* Zr₃FeN (Cmcm, orthorhombic): GGA-PBEsol density of states within about 0.2 eV of the Fermi level 0.787 states/eV per atom, shear modulus (Hill average) 86.54 GPa, Young's modulus (Hill average) 222.9 GPa, Poisson's ratio (Hill average) 0.288, longitudinal speed of sound in a polycrystal 6.299 km/s, transverse speed of sound in a polycrystal 3.439 km/s
* LaAg₂Zn (R-3m, rhombohedral), neutral zinc on the lanthanum site, supercell of 32 atoms: r2SCAN+D3(BJ) density of states within about 0.4 eV of the Fermi level 0.550 states/eV per atom
* HgGeS (Pmn2₁, orthorhombic): GGA-PBEsol lattice constant a 3.506 Å, lattice constant b 7.311 Å, lattice constant c 5.341 Å, density 7.405 g/cm³, mean distance to the nearest neighbour 2.653 Å, mean distance from Ge to its 3 nearest neighbours 2.455 Å
* PdAuIn₂, (110) slab, around 12 angstroms thick, outermost indium swapped out for antimony: GGA-PBEsol mean distance to the nearest neighbour 2.808 Å, height between the outermost atoms 9.817 Å, distance from a replaced site to the nearest atom of the rest of the film 2.856 Å
* (10-10) Ni₂Cu₇ surface (P-31m, trigonal), 7.5-Å-thick slab: LDA computed band gap 0.00 eV
* CsTl4I5 (Immm), (001) surface, 12.5 Å film: LDA ionization potential 5.23 eV
* (010) TiCo₂NiSi₂ surface (P2₁/m, monoclinic), 7.3-Å-thick slab: mBEEF computed band gap 0.00 eV
* TaMo (C2/m, monoclinic): PET-MAD-S 1.6 (machine-learned potential) formation energy -0.15 eV per atom
* Zr₃PdCu₂Al₃ (P31m, trigonal), neutral zirconium on the copper site, supercell of 27 atoms: r²SCAN mean outward shift of the defect site's first shell of neighbours 0.080 Å, largest shift of a host atom 0.205 Å
* (11-20) Ti₆GaC surface (R-3, rhombohedral), 3.9-Å-thick slab: LDA density of states within about 0.2 eV of the Fermi level 1.282 states/eV per atom
* Al₂PAs, (110) slab, around 8 angstroms thick, outermost arsenic swapped out for nitrogen: HSE ionization potential 5.53 eV
* Nb2W5Mo5 (C2/m), Re substituting for W (next to 3 Mo, 2 Nb and 3 W), 6.67% Re: HSE density of states within about 0.4 eV of the Fermi level 0.370 states/eV per atom
* FePtNi₄ (P2/m, monoclinic): rev-vdW-DF2 net magnetic moment 0.98 μB per atom
* Cu₂Al₃ (P-3m1, trigonal), hafnium replacing aluminum (11-fold site), 1 out of 27: HSE (remark: doubtful) substitution energy 0.62 eV
* Rb₂HfF₆ (rubidium hexafluorohafnate) (P-3m1, trigonal): LDA (remark: doubtful: it includes the strain energy of another functional's geometry) formation energy -3.80 eV per atom
* Sc3SiTe2 (C2/m), (010) surface, 12.0 Å film: HSE computed band gap 0.00 eV